First-principles data

At the r2SCAN level, the (100) surface plane of tetragonal GeSiC [I-4m2] (6.6 Å film) shows a γ_surf of 1.45 J/m².
According to r2SCAN, hcp Ni [P63/mmc] has an average DOS within approximately ±0.2 eV of the Fermi level of 1.631 states/eV per atom, a mean Fermi velocity ⟨v_F⟩ of 2.413 10⁵ m/s, a DOS spin polarization near E_F of -82.41 % and a largest local magnetic moment (spin contribution) of 0.747 μ_B. Measurements on Ni (fcc, Fm-3m) find an ordered moment of 0.6 μB (for Ni, 0 K, neutron diffraction).
According to HISS, the (11-20) surface of BaV2F6 [P-31m] (8.3 Å film) (remark: not the ground state) has a calculated E_g of 3.69 eV.
At the HSE06 level, tetragonal CoSnPb [P4/mbm] (remark: doubtful: it includes the strain energy of another functional's geometry) shows a heat of formation of 0.37 eV per atom.